Simulation summary

At the r2SCAN+D3(BJ) level, a sheet of V$_{2}$S (space group P4/nmm) (2L) shows a mean nearest-neighbor separation of 2.406 Å, a separation of the outermost nuclei along the surface normal of 15.21 Å and an average interlayer spacing of 8.867 Å.
At the rVV10 level, In$_{3}$Ga$_{3}$SeTe$_{5}$ (space group Cm) shows a computed E$_{g}$ of 0.24 eV.
At the PBEsol level, V$_{3}$B$_{3}$C (space group Cmcm) shows a formation energy per atom of -0.78 eV per atom.
According to rVV10, Re replacing Pt in PtTe (space group R-3m) (1 in every 14 substituted) has a DOS within ~0.4 eV of E$_{F}$ of 0.532 states/eV per atom.
According to LDA, neutral Mg on the Ca site (site 2 of 2) in Ca$_{4}$Mg$_{3}$H$_{14}$ (space group P31m) (supercell size: 63 atoms, reference: pure elements) (remark: doubtful: it includes the strain energy of another functional's geometry) has a defect formation enthalpy ΔH$_{f}$ of 2.86 eV.
According to r²SCAN, Co replacing Al in L12 Ni$_{3}$Al (1 in every 8 substituted) has a length of lattice vector a of 3.521 Å, a mean dopant-site bond length (CN = 12) of 2.466 Å and a volume change per atom of -0.384 %.
According to LDA, Li replacing Ag in Ca$_{2}$AgAl$_{7}$ (space group P4mm) (1 in every 4 substituted) (remark: doubtful: it includes the strain energy of another functional's geometry) has an energy of substitution of 0.66 eV.
According to r²SCAN, a neutral Te vacancy defect (4-fold site) in K$_{2}$Te$_{5}$ (space group C2/m) (28-atom simulation cell) has an average outward breathing displacement of the defect's nearest neighbours of -0.127 Å and a largest atomic shift in the host crystal of 0.301 Å.
According to PBEsol, As replacing Si in TiPdSi (space group Pnma) (1 in every 16 substituted) has an energy of substitution of 0.23 eV.
According to HSE06, the (10-10) face of AuCrTe$_{2}$ (space group R-3m) (6.8 Å thin film) has an electron work function of 5.09 eV.
At the SOGGA level, the (100) face of Ra$_{2}$MgF$_{6}$ (space group I4/mmm) (6.1 Å thin film) shows a VBM depth below vacuum of 7.39 eV.
According to SevenNet-l3i5 (machine-learned potential), ZrGe$_{3}$O$_{8}$ (space group P2) has a Hill shear modulus of 77.84 GPa, an E$_{Hill}$ of 206.6 GPa, a mixing energy relative to GeO$_{2}$ and ZrO$_{2}$ in the Pbcn structure of 36.99 meV/atom, a Hill-averaged Poisson ratio of 0.327, a longitudinal sound velocity v$_{l}$ (polycrystalline) of 7.197 km s⁻¹ and a polycrystalline shear wave velocity of 3.650 km s⁻¹.